1. Sc2FeRu in P4/mmm: MACE-MPA-0 (machine-learned potential) (remark: doubtful: the cell and its end members may not have kept one structure) energy of mixing from ScFe and ScRu in the Pm-3m structure -9.216 meV/atom
2. Sc4FeRu3 in No. 229: PBEsol energy of mixing from ScFe and ScRu in the Pm-3m structure -2.402 meV/atom, Poisson's ratio (Hill average) 0.333, longitudinal speed of sound in a polycrystal 5.412 km/s, transverse speed of sound in a polycrystal 2.708 km/s, elastic Debye temperature 360.8 K